Calculated properties

1. OH-terminated amorphous SiO$_2$ (4.1 OH nm⁻²), reaction O-H* + Hf(NMe2)4 → O-Hf(NMe2)3* + HNMe2 (Hf(NMe2)4 = tetrakis(dimethylamido)hafnium) at a full inhibitor layer of 1,2,4-triazole (bound by triazole + OH* → C2H2N3* + H2O; 3.4 per nm²), 1.45 nm² cell: r2SCAN+rVV10 (remark: an unconfirmed saddle; one patch of a glass that a learned potential made; the slab has a lower form) interatomic distance between the reacting hydrogen and nitrogen atoms at the transition state 2.24 Å, interatomic distance between the reacting hafnium and oxygen atoms at the transition state 3.86 Å, interatomic distance between the reacting oxygen and hydrogen atoms at the transition state 0.98 Å, interatomic distance between the reacting hafnium and nitrogen atoms at the transition state 2.17 Å